First-principles data

* Cu3Au-type PtCu₃, (111) facet, t_film = 10.8 Å: DFT (PBE) (remark: doubtful) D(E) averaged from about 0.2 eV below to about 0.2 eV above E_F 0.427 states/eV per atom
* AgInSn in Amm2, (010) surface, 8.7 Å film: DFT (r2SCAN) (remark: doubtful) D(E) averaged from about 0.2 eV below to about 0.2 eV above E_F 0.307 states/eV per atom
* SnSiGe2 in R3m: optB86b-vdW (remark: doubtful) D(E) averaged from about 0.2 eV below to about 0.2 eV above E_F 0.056 states/eV per atom
* NiAl5 in P2/m, (001) surface, 6.6 Å film: DFT (r2SCAN) D(E) averaged from about 0.2 eV below to about 0.2 eV above E_F 0.456 states/eV per atom